First-principles data

At the DFT-PBEsol level, cubic RuCu2 (space group Fm-3m, cubic) shows a ΔH_f of 0.99 eV per atom.